A15 Nb3Ga (Pm-3n), Sb_Ga center, 1 out of 8 / PW91 / density of states within about 0.4 eV of the Fermi level: 1.196 states/eV per atom
Li2SnF6 (lithium hexafluorostannate) (P-31m), (10-10) slab, film thickness 17.5 Å / DFT (PBEsol) / calculated smallest direct gap: 5.414 eV
MnFe(110) (P4/mmm), film thickness 8.6 Å / DFT (PBE) (remark: doubtful) / work function: 4.76 eV
GeBiSbTe4, freestanding sheet / DFT (PBE) / ionization potential: 5.09 eV
WSeTe (P-3m1), neutral Se-on-W antisite, 24-atom cell, from the pure elements / DFT (PBEsol) (remark: doubtful: it includes the strain energy of another functional's geometry) / formation energy: 3.21 eV
Ge2S3Se, P_S center (site 1 of 3) in a sheet, 8.33% P doping / DFT (PBEsol) (remark: doubtful) / work function: 5.89 eV
orthorhombic platinum monogermanide(100), film thickness 11.6 Å / DFT (PBEsol) / density of states within about 0.2 eV of the Fermi level: 0.349 states/eV per atom
NiAl (nickel monoaluminide) (R-3m), (10-10) slab, film thickness 3.9 Å / DFT (PBE) / density of states within about 0.2 eV of the Fermi level: 0.688 states/eV per atom